{"compound": "am-InGaZnO4 with a surface OH concentration of 6.9 per nm²", "system": "Ta atom (in Cl4Ta; bonded to 4 Cl, and to 2 O of the surface) of reacted TaCl5 (split into Cl4Ta (on In and O) and Cl (on Ga)), 0.86 nm⁻² coverage", "method": "HSE06 ΔSCF on r2SCAN+rVV10 geometries", "remark": "not checked against measurements; one small patch, and a learned potential made the glass; the surface is metastable, as it has a lower form; other products may be lower; less sure for a transition metal in a compound", "ΔBE(Ta 4f7/2) vs. gas-phase TaCl5 (reference Ta bonded to 5 Cl) [eV]": -2.40}
{"compound": "TaN(100) (cubic, clean, distorted)", "system": "surface Ta atom (bonded to 5 N, and to N of the adsorbate; 0.6 Å below the adsorbate-free surface's top heavy atom) beside intact adsorbed SiMe3(NMe2), 0.65 nm⁻² coverage", "method": "PBEsol ΔSCF on r2SCAN+rVV10 geometries", "remark": "its lab check passed, but had no case like this; the thin slab distorts; the surface is metastable, as it has a lower form; the slab is probably too thin, so it may be 0.4 eV off; at best metastable, as a reacted form is lower", "Ta 4f7/2 binding energy shift relative to the substrate peak [eV]": -0.03}
{"compound": "amorphous SiO2 with 4.1 OH per nm²", "system": "Ta atom (bonded to 5 F, and to O of the surface) of intact adsorbed TaF5, coverage 0.69 per nm²", "method": "r2SCAN ΔSCF on r2SCAN+rVV10 geometries", "remark": "not checked against measurements; one small patch, and a learned potential made the glass; the surface is metastable, as it has a lower form; less sure for a transition metal in a compound", "ΔBE(Ta 4f7/2) vs. gas-phase TaF5 (reference Ta bonded to 5 F) [eV]": -1.41, "Ta 4f7/2 BE shift, initial-state part (reference: Ta bonded to 5 F in gas-phase TaF5) [eV]": -0.48, "electronic relaxation part of the tantalum 4f7/2 XPS shift, referenced to Ta attached to 5 F in TaF5 vapour [eV]": -0.93}
{"compound": "Mo(110) with half a monolayer of O adsorbed at three-fold hollows in a (2×1) pattern", "system": "Ta atom (in Cl4Ta; bonded to 4 Cl, and to 2 O of the surface) of reacted TaCl5 (split into Cl4Ta (on Mo and O) and Cl (on Mo)), 0.89 nm⁻² coverage", "method": "PBEsol ΔSCF on r2SCAN+rVV10 geometries", "remark": "not checked against measurements; other products may be lower; less sure for a transition metal in a compound", "tantalum 4f7/2 core-electron binding energy shift (ΔCEBE) from Ta bonded to 5 Cl in gaseous TaCl5, after addition of the work function of the surface without adsorbate [eV]": -3.25}
{"compound": "O-precovered Ru(0001) (0.25 ML, hcp sites, 2×2)", "system": "Ta atom (bonded to 5 N) of intact adsorbed Ta(NMe2)5, 0.99 nm⁻² coverage", "method": "PBEsol ΔSCF on r2SCAN+rVV10 geometries", "remark": "not checked against measurements; less sure for a transition metal in a compound", "core-level Ta 4f7/2 binding-energy shift (relative to Ta bonded to 5 N in gaseous Ta(NMe2)5, after adding the adsorbate-free surface's work function) [eV]": 0.44}
{"compound": "bare C54-TiSi2(001)", "system": "Ta atom (in C8H24N4Ta; bonded to 4 N, and to 2 Si of the surface) of reacted Ta(NMe2)5 (split into C8H24N4Ta (on Si and Ti) and C2H6N (on Ti)), coverage 0.64 per nm²", "method": "RPBE ΔSCF on r2SCAN+rVV10 geometries", "remark": "not checked against measurements; the thin slab distorts; the surface is metastable, as it has a lower form; other products may be lower; less sure for a transition metal in a compound", "core-level Ta 4f7/2 binding-energy shift (relative to Ta bonded to 5 N in gaseous Ta(NMe2)5, after adding the adsorbate-free surface's work function) [eV]": -1.89}